At the r2SCAN meta-GGA level, the (0001) facet of hexagonal Ti5Si3B (P63/mcm) shows a specific surface energy of 2.28 J m⁻².
According to r2SCAN meta-GGA, the (01-12) facet of rhombohedral Ir3Ce (R-3m) has a specific surface energy of 2.05 J m⁻².
At the r2SCAN meta-GGA level, the (210) facet of tetragonal Ga2ZnZr2 (P4/mbm) shows a specific surface energy of 1.73 J m⁻².
At the r2SCAN+U level, the (010) facet of orthorhombic Cr2BiGdO8 (Imm2) shows a specific surface energy of 0.36 J m⁻².